## La2AsS [P4/mmm]
LDA results
wavenumber of the lowest-lying optical phonon at the Brillouin zone centre (negative if imaginary): 85.03 1/cm

## monoclinic BiSbO4 [Cm]
r2SCAN+D3(BJ) results
wavenumber of the lowest-lying optical phonon at the Brillouin zone centre (negative if imaginary): 104.3 1/cm
average high-frequency dielectric constant: 4.414
orientationally averaged refractive index in the long-wavelength limit: 2.101

## Hg2Mg4S3Se3 [P3m1]
r²SCAN results
wavenumber of the lowest-lying optical phonon at the Brillouin zone centre (negative if imaginary): 19.13 1/cm

## monoclinic GaAl3N4 (gallium aluminum nitride) [C2/m], (001) biaxial strain, ε = -1%
r²SCAN results
wavenumber of the lowest-lying optical phonon at the Brillouin zone centre (negative if imaginary): 214.1 1/cm
lattice thermal conductivity at 300 K, averaged over x, y and z: 29.82 W m-1 K-1
κ_l,avg (300 K, no isotope scattering): 30.06 W m-1 K-1

## orthorhombic Rb2PdO2 (rubidium palladium oxide) [Cmc2_1], keeping the K2PdO2 lattice
GGA-PBEsol results
wavenumber of the lowest-lying optical phonon at the Brillouin zone centre (negative if imaginary): 21.18 1/cm

## Rh4Ni [I4/m], at 2.5 GPa
r²SCAN results
wavenumber of the lowest-lying optical phonon at the Brillouin zone centre (negative if imaginary): 158.9 1/cm

## orthorhombic Ca2PdAu intermetallic [Amm2]
GGA-PBEsol results
wavenumber of the lowest-lying optical phonon at the Brillouin zone centre (negative if imaginary): 74.54 1/cm
total EPC strength λ: 0.160
electronic mean free path at T = 300 K: 19.47 nm

## rhombohedral Si4As7N [R3]
r²SCAN results
wavenumber of the lowest-lying optical phonon at the Brillouin zone centre (negative if imaginary): 99.30 1/cm